{"compound": "K4Pt2S2TeSe", "space_group": "Cm", "method": "r²SCAN", "calculated band gap [eV]": 1.3}
{"compound": "V2Cu3Pd3", "space_group": "C222", "method": "PBEsol", "remark": "not the ground state; doubtful: the cell and its end members may not have kept one structure", "formation energy referenced to the I4/mmm phases of VPd3 and VCu3 [meV per atom]": -49.10}
{"compound": "B2 RuSi", "method": "WC", "average DOS within approximately ±0.4 eV of the Fermi level [states/eV per atom]": 0.152}
{"compound": "NaSbTe2", "space_group": "P4mm", "method": "r²SCAN", "volume [Å³/atom]": 32}
{"compound": "Ti3ReNi2", "space_group": "P4/mmm", "system": "[100] axis strained uniaxially by -3%", "method": "r²SCAN", "remark": "without LO-TO splitting", "highest phonon wavenumber at q = 0 (without LO–TO splitting) [cm⁻¹]": 298}
{"compound": "MoAu3", "space_group": "R-3m", "system": "same cell size and shape as MoPd3", "method": "r²SCAN", "remark": "without LO-TO splitting", "highest phonon wavenumber at q = 0 (without LO–TO splitting) [cm⁻¹]": 255}
{"compound": "Sn4Cd2SeTe5", "space_group": "P3m1", "method": "PBEsol", "average DOS within approximately ±0.4 eV of the Fermi level [states/eV per atom]": 0.213, "Hill-averaged shear modulus G_H [GPa]": 20.55, "Hill Young's modulus E_H [GPa]": 54.38, "elastic constant C11 [GPa]": 79.97, "elastic constant C12 [GPa]": 34.54, "elastic constant C13 [GPa]": 41.76}
{"compound": "TiNb5C3", "space_group": "R3", "method": "PBEsol", "remark": "without LO-TO splitting", "highest phonon wavenumber at q = 0 (without LO–TO splitting) [cm⁻¹]": 655}